Q: What does DFT (r2SCAN) give for N at the O position (NO) (next to 2 Mg and 2 Ti) in MgZrTiO5 (Amm2) (10% N doping)?
A: The calculated widest gap near the Fermi level is 1.183 eV and the calculated gap between filled and empty levels is 1.039 eV.

Task: estimate the DFT-PBEsol result for a rocksalt LiF(001) slab (10.0 Å thick).
Answer: electron affinity 0.7 eV
In the lab, LiF (Fm-3m) shows an electron affinity of 1 eV (nanostructure, 15 nm nanocrystalline film on Si(001), not epitaxial, (e).

Q: What does DFT-PBE give for the (0001) surface of InCu3O2 (R-3m) (13.1 Å film)?
A: The electron affinity is 3.9 eV.

Q: What does DFT (r2SCAN) give for the (100) surface of CdZn2Te3 (I-4m2) (8.8 Å film)?
A: The ionization energy is 5.4 eV.

Q: What does SevenNet-l3i5 (machine-learned potential) give for the (100) surface of ZrSe2 (Pca21) (6.7 Å film)?
A: The surface energy is 0.7 J/m².

Task: estimate the DFT-PBE result for a NaCu4Sb2(11-20) slab (R-3m) (6.4 Å thick).
Answer: work function 3.9 eV

Task: estimate the DFT (r2SCAN) result for a K2CdZnBi2(11-20) slab (P-6m2) (4.8 Å thick).
Answer: electron affinity 2.4 eV

Task: estimate the PW91 result for FeCo3PdNi3 (P-4m2).
Answer: density of states within about 0.4 eV of the Fermi level 1.132 states/eV per atom, spin polarisation near the Fermi level -54.06 % and largest spin moment on one atom 2.610 μB

Task: estimate the MACE-MPA-0 (machine-learned potential) result for Rb2AgInBr6 (Fm-3m).
Answer: volume 35 Å³ per atom

Task: estimate the DFT-PBEsol result for the (110) surface of rock-salt NbC (Fm-3m) (9.4 Å film).
Answer: density of states within about 0.2 eV of the Fermi level 0.416 states/eV per atom

Task: estimate the PBE0@PBE result for neutral Si on the Ge site (SiGe) in GeSi2N4 (Imma) (28-atom simulation cell).
Answer: calculated widest gap near the Fermi level 4.105 eV and calculated gap between filled and empty levels 4.105 eV

Task: estimate the r2SCAN+D3(BJ) result for a nanosheet of Sb2OS2 (C2/m) (2-layer stack).
Answer: electron effective mass 0.93 electron masses